First-principles data

adsorbate-free Cu(100), surface Cu atom (bonded to 12 Cu; 1.7 Å below the surface's top heavy atom; one of 16 alike) | PBEsol ΔSCF on r²SCAN+rVV10 geometries | Cu 2p3/2 core-level binding energy relative to E_F (calibrated against one experimental peak): 932.77 eV | Cu 2p3/2 chemical shift referenced to the substrate's own Cu 2p3/2 line: -0.04 eV